Crystal  Symmetry  Theory  Real part of the relative permittivity at 633 nm  Imaginary part of the dielectric constant at a wavelength of 633 nm
Au$_4$Ga$_3$InY$_2$  P$\bar{4}$m2, #115  r2SCAN  -5.6  14
Ba2AgSn  P21/m  r2SCAN  2.2  11
Hf2Mn3Ni  R-3m  r2SCAN  0.08  27
AlMn$_3$Ta$_2$  P6$_3$/mmc, #194  r2SCAN  1.6  29